Formula; Space group; Functional; Computed band gap [eV]
Co2OF3; C2/m; HSE06 hybrid DFT; 1.9
VPO4; Pnma; HSE06 hybrid DFT; 3.4
K2TaO3F; I4mm; HSE06 hybrid DFT; 3.8
WCoP; P-62m; r2SCAN meta-GGA; 0.0
EuScO3; Pnma; HSE06 hybrid DFT; 3.1
Sc6CuAg5; Immm; r2SCAN meta-GGA; 0.0
TlNpTiO6; P312; r2SCAN meta-GGA; 1.1
Na2ScPaTe4; P2/m; HSE06 hybrid DFT; 0.0
FrYTe2; R-3m; HSE06 hybrid DFT; 1.9
Rb2LiIrH6; P-3m1; r2SCAN meta-GGA; 3.8
Cs4Rb3NaBr8; R-3m; HSE06 hybrid DFT; 5.4
NbCoGa; P63/mmc; r2SCAN meta-GGA; 0.0
CuICl2; P-1; HSE06 hybrid DFT; 0.0
C10H8O4; C2/c; HSE06 hybrid DFT; 5.6
Y4Ag3Zn; Pmm2; r2SCAN meta-GGA; 0.0
BaLu6Ge7O24; P21/m; HSE06 hybrid DFT; 5.5